At the GGA-PBEsol level, Ge2STe (#8) (-2% biaxial strain in the (100) plane) shows a volume of 22.4 Å3/atom.
According to GGA-PBE, GaVC2 (P63mc) (remark: doubtful) has an enthalpy of formation of 0.42 eV per atom.